DFT results

tetragonal LiFeCl4 (P-42c, No. 112) / r2SCAN+rVV10 / formation energy: -1.46 eV per atom